Calculated properties

am-Ga2O3, Ga atom (bonded to 4 O; 3.79 Å from the defect) at an O vacancy (charge +2; the missing O was bonded to 2 Ga; nearest metals Ga at 2.4 Å, Ga at 2.7 Å, Ga at 3.0 Å, Ga at 3.3 Å and Ga at 3.5 Å); LAK on r2SCAN geometries (remark: such values missed their lab check; a learned potential made the glass); quadrupole coupling C_Q of ⁷¹Ga 19.8 MHz
low-density a-InGaZnO4 model with ρ = 4.75 g·cm⁻³, Ga atom (bonded to 4 O at 1.80 to 1.93 Å), defect-free, melt-quenched sample 2; r2SCAN with semicore states (remark: such values missed their lab check; a learned potential made the glass); quadrupole coupling C_Q of ⁷¹Ga 26.9 MHz
amorphous In-Ga-Zn-O (In:Ga:Zn = 1:3:2), Ga atom (bonded to 4 O; 3.16 Å from the defect) at an O vacancy (charge +2; the missing O was bonded to 2 Ga and 1 Zn; nearest metals Ga at 2.3 Å, Zn at 2.7 Å, Ga at 3.2 Å, Ga at 3.4 Å and Zn at 3.5 Å); HSE06 on r2SCAN geometries (remark: such values missed their lab check; a learned potential made the glass); quadrupole coupling C_Q of ⁷¹Ga 32.7 MHz
amorphous In-Ga-Zn-O (In:Ga:Zn = 1:1:4), Ga atom (bonded to 4 O; 3.56 Å from the defect) at interstitial H (charge -1; as H on metal; nearest metals Zn at 1.7 Å, In at 2.0 Å, Zn at 2.4 Å, Zn at 3.1 Å and Ga at 3.3 Å); r²SCAN (remark: such values missed their lab check; a learned potential made the glass; usually not the lowest form at this charge); quadrupole coupling C_Q of ⁷¹Ga 21.7 MHz; field-gradient asymmetry η 0.40
amorphous In-Ga-Zn-O (In:Ga:Zn = 1:1:2), Ga atom (bonded to 4 O; 3.85 Å from the defect) at an O vacancy holding one H (charge -1; as H on metal; the missing O was bonded to 2 In and 2 Zn; nearest metals In at 1.7 Å, Zn at 1.9 Å, Zn at 2.0 Å, Zn at 2.6 Å and Zn at 3.3 Å); r²SCAN (remark: such values missed their lab check; a learned potential made the glass; it may ionize in a larger cell; metals trap two of the electrons, and in HSE06 such forms are almost never as stable as charge +1; includes a lasting rearrangement of the glass); quadrupole coupling C_Q of ⁷¹Ga 21.8 MHz; field-gradient asymmetry η 0.51
amorphous In-Ga-Zn-O (In:Ga:Zn = 1:3:6), Ga atom (bonded to 4 O at 1.82 to 1.88 Å), defect-free, melt-quenched sample 1; LAK on r2SCAN geometries (remark: such values missed their lab check; a learned potential made the glass); quadrupole coupling C_Q of ⁷¹Ga -11.0 MHz
a-InGaO (In:Ga = 1:1), Ga atom (bonded to 4 O; 1.87 Å from the defect) at an O vacancy (charge +2; the missing O was bonded to 1 In and 2 Ga; nearest metals Ga at 1.9 Å, In at 2.5 Å, Ga at 2.7 Å, In at 3.4 Å and Ga at 3.5 Å); HSE06 on r2SCAN geometries (remark: such values missed their lab check; a learned potential made the glass; includes a lasting rearrangement of the glass); quadrupole coupling C_Q of ⁷¹Ga 16.6 MHz